r2SCAN molecular dynamics gives a recoiling Al atom in AlSb in F-43m (bonded to 4 Sb, 144-atom cell at 0 K, kicked along [-1 0.15 0.55], 46° from pointing at a bonded neighbour, on a line that passes 1.2 Å from the Sb atom 5.0 Å ahead) (remark: not checked against measurements) a displacement threshold energy Ed for creating a stable defect of any kind of 19.7 eV and a threshold displacement energy for Frenkel pair formation (not necessarily involving the struck atom) of 19.7 eV. r2SCAN molecular dynamics gives the N PKA in N4 Si3 (β-Si3N4, 3-fold-axis site, 3-coordinated (Si), 182 atoms at 0 K, PKA driven about 3° off a bond line toward the neighbour on it, 3° from the nearest bond, 87° from [0001], 0.1 Å impact parameter on the Si atom 1.7 Å ahead) (remark: not checked against measurements; a lower window of damage may have been missed) a displacement threshold energy Ed for creating a stable defect of any kind of 49.1 eV. r2SCAN molecular dynamics predicts that the Sb PKA in Sb2 Te3 (tetradymite structure, recoiling atom with 6 Te bonds, 140-atom supercell, 0 K, at the r2SCAN+rVV10 lattice, PKA moving along [-0.84 1 -0.16 -0.28], 14° from the nearest bond, trajectory line 0.8 Å from the Te atom 3.1 Å ahead) (remark: not checked against measurements) has a displacement threshold energy Ed for creating a stable defect of any kind of 10.4 eV. r2SCAN molecular dynamics predicts that the S PKA in S2 W1 (2H polytype, 3 W bonds, 150-atom cell, 0 K, lattice relaxed with r2SCAN+rVV10, recoil direction [-0.11 -0.89 1 -0.55], 104° from a bond, straight path passing 1.1 Å from the S atom 4.7 Å ahead) (remark: not checked against measurements) has a displacement threshold energy Ed for creating a stable defect of any kind of 15.0 eV and a threshold displacement energy for Frenkel pair formation (not necessarily involving the struck atom) of 15.0 eV. r2SCAN molecular dynamics predicts that the As PKA in ordered In0.5Ga0.5As (CuAu-ordered ZB, first shell 2 Ga and 2 In, 144 atoms per supercell, 0 K, recoil direction roughly 3° from [111], 70° off the closest bond, b = 2.2 Å from the As atom 3.3 Å downstream) (remark: not checked against measurements) has a displacement threshold energy Ed for creating a stable defect of any kind of 9.52 eV and a threshold displacement energy for Frenkel pair formation (not necessarily involving the struck atom) of 9.52 eV. r2SCAN molecular dynamics gives the O PKA in Ga1 In1 O4 Zn1 (layered, Ga/Zn-ordered, axes b < a < c, PKA bonded to 1 Ga and 3 In, 182-atom supercell, 0 K, recoil ~3° off [001], 56° from the closest bond direction, impact parameter 1.7 Å to the O atom 4.5 Å ahead) (remark: this method missed its lab check in oxides; may be off, as a trajectory didn't conserve energy well) a displacement threshold energy Ed for creating a stable defect of any kind of 15.0 eV and a threshold displacement energy for Frenkel pair formation (not necessarily involving the struck atom) of 15.0 eV. r2SCAN molecular dynamics predicts that the P PKA in Ga1 P1 in No. 216 (PKA bonded to 4 Ga, 144-atom supercell, 0 K, recoil along [-0.08 -1 -0.75], 33° from the direction to a bonded neighbor, impact parameter 0.6 Å relative to the P atom 3.8 Å ahead) (remark: not checked against measurements) has a displacement threshold energy Ed for creating a stable defect of any kind of 19.7 eV and a threshold displacement energy for Frenkel pair formation (not necessarily involving the struck atom) of 19.7 eV.